Simulation summary

the reaction Ru(CO)5* + O* → Ru(CO)4* + CO2* on Ru(0001); harmonic transition-state theory on optB88-vdW//rev-vdW-DF2 (remark: the same calculation in rev-vdW-DF2 missed its lab check on barriers; a ligand is bound by another atom than usual; the barrier may be far too high, as the path may not begin at the reactant's lowest pose; the path's real top is probably higher; only an estimate, as no saddle converged); lg(k_f/s⁻¹) at 200 °C, site-normalised, unit coverages -4.1; lg(k_f/s⁻¹) at 300 °C, site-normalised, unit coverages -1.3; lg(k_f/s⁻¹) at 400 °C, site-normalised, unit coverages 0.7; log10 k_b (s⁻¹ per site, unit coverages) at 300 °C 10.0
reaction HfH(cyclo[CCHCHCHCH])CpCl* → HfH(cyclo[CCHCHCHCH])Cl* + (Cp)* on Hf/N-terminated HfN(100); rev-vdW-DF2 (remark: the barrier may be far too high, as the path may not begin at the reactant's lowest pose; the saddle is mainly another motion than the bond's breaking); stretched Hf-C bond length in the TS geometry (bond breaking) 2.75 Å; magnitude of the TS imaginary frequency with the slab atoms held fixed 38 cm^-1; Bader charge on the adsorbate in the transition state (net) -1.20 e; ZPE difference between transition state and initial state 0.00 eV
amorphous-phase La₂O₃, reaction La-O + NH3 → La-NH2 + H-O of one molecule with one La-O bond, at one 2.55 Å bond picked for a low transition state, with the attacked La bonded to 6 O, and the leaving O to 4 La at angles of 89°, 94° and 122° to the bond; rev-vdW-DF2 on r2SCAN+rVV10 geometries (remark: barely checked against measurements; a learned potential made the glass; other bonds change too; probably about 0.2 eV too low, to judge by coupled cluster on molecules; the search is unsure in glasses with a metal; the attacked bond doesn't fully break); TS energy (relative to the isolated molecule and bare glass) 0.08 eV
cyclo[C(CH₃)(SiH₃)CHCHCHCH]* → cyclo[C(CH₃)(SiH₂)CHCHCHCH]* + H* on the Si-terminated HfSi(210) surface (b < c < a setting); RPBE//rev-vdW-DF2 (remark: not checked against measurements); energy of reaction with all species adsorbed separately 0.41 eV
bare Pt(111), F atom (in ClF; bonded to Cl) of reacted ClF3 (split into ClF (on Pt) and 2 × F (on Pt)), coverage 0.94 per nm²; r2SCAN on r2SCAN+rVV10 geometries (remark: other products may be lower); Bader charge on F in the ground state -0.43 e; final-state Bader charge of F, including the core-hole charge 0.04 e; screening electrons gained by the adsorbate with the core hole (Bader count, which overstates charge transfer) 0.82
neutral hydrolysis of the Si–C bond of the SiC or SiCO model cluster SiF₃-CH₂Si(OH)₃ in water, 3 further explicit waters, in pure water, associative path; ωB97M-V/SMD//B3LYP-D4 (remark: this method missed its lab check; the change with temperature is unreliable); activation free energy at 80 °C (largest rise from the reactants or any earlier minimum) 164.2 kJ/mol; log10 k (Eyring, per bond, k in s⁻¹, 80 °C, pure water) -11.4; activation free energy at 160 °C (largest rise from the reactants or any earlier minimum) 178.3 kJ/mol; log10 k (Eyring, per bond, k in s⁻¹, 160 °C, pure water) -8.5
added W atom in a-Si₂N₂O, charge +3, mean over cells' lowest sites; DFT-r2SCAN (remark: this method missed its lab check; a learned potential made the glass; the guest binds to a flaw of the glass in some cells); nearest-neighbor distance of W 1.83 Å
zircon (ZrSiO₄), F_O-v_Zr, charge -3; DFT-r2SCAN (remark: such values missed their lab check; the frozen core may make Si's shifts 10 to 20% too large); Si 2p E_B(defective) − E_B(pristine) in the initial-state picture for an atom 2.7 Å from the defect centre -0.08 eV; Si 2p E_B(defective) − E_B(pristine) in the initial-state picture for an atom 2.9 Å from the defect centre -1.29 eV; Si 2p E_B(defective) − E_B(pristine) in the initial-state picture for an atom 3.4 Å from the defect centre -1.15 eV